Calculated properties

Task: estimate the r²SCAN+rVV10 result for NaTl2CrCl6 (space group P-3m1).
Answer: maximum on-site magnetic moment 2.69 μ_B, magnetization 0.00 T and min(E_non-FM) − EFM -2 meV per magnetic atom

Task: estimate the PBE result for K2SrSn4 (space group R3m).
Answer: density 4.03 g/cm³, decomposition energy ΔEd (compound minus competing phases) 66 meV per atom and E_coh 2.63 eV atom⁻¹

Task: estimate the r²SCAN+U result for Pb2Mn7O9 (space group Amm2).
Answer: formation energy -1.79 eV atom⁻¹

Task: estimate the r²SCAN result for VC (space group P6_3/mmc).
Answer: magnetization M 0.00 μ_B/atom

Q: What does r²SCAN+U give for KTi2F7 (space group P4/m)?
A: The maximum on-site magnetic moment is 0.67 μ_B, the magnetization is 0.00 T and the min(E_non-FM) − EFM is -15.9 meV per magnetic atom.

Task: estimate the r²SCAN result for Mg2AlNbO6 (space group R3).
Answer: magnetization M 0.00 μ_B/atom

Task: estimate the PBE+U result for CaZnMn2O4 (space group Cmmm).
Answer: maximum on-site magnetic moment 4.28 μ_B, magnetization 0.00 T and min(E_non-FM) − EFM -40 meV per magnetic atom

Task: estimate the PBEsol+U+V result for wurtzite MnO (element: Mn).
Answer: average Hubbard interaction ⟨U⟩ by the linear-response (LR) method 6.37 eV, average intersite interaction V with the ligands from linear-response theory 0.96 eV and d-projected weight at the valence-band maximum (VBM) within PBEsol+U+V 34 %

Task: estimate the r²SCAN+rVV10 result for TlBeF3 (space group P-62m).
Answer: volume 16.2 A^3/atom

Task: estimate the r²SCAN+U result for CeLuPaO6 (space group P-3m1).
Answer: calculated VBM–CBM gap 1.73 eV

Q: What does HSE06 give for Sr2CoTaO6 (space group Fm-3m)?
A: The calculated minimum vertical gap between the valence and conduction bands is 3.99 eV.

Q: What does r²SCAN give for CaSi2CN2 (space group Cc)?
A: The compression modulus is 179 GPa.

Task: estimate the r²SCAN result for LuHfNbO6 (space group Cm).
Answer: density 8.61 g/cm³, decomposition energy ΔEd (compound minus competing phases) 101 meV per atom and E_coh 7.25 eV atom⁻¹

Task: estimate the r²SCAN result for KBaFeH7 (space group P-421m).
Answer: formation energy -0.34 eV atom⁻¹

Task: estimate the PBE result for AuIrF8 (space group P-42_1m).
Answer: magnetization M 0.28 μ_B/atom

Q: What does r²SCAN with spin-orbit coupling, self-consistent give for K3Mn2OsH9 (space group R-3m)?
A: The self-consistent r2SCAN magnetocrystalline anisotropy constant K is -3.09 MJ/m³ and the MCA energy per magnetic atom calculated self-consistently with r²SCAN is -1.906 meV.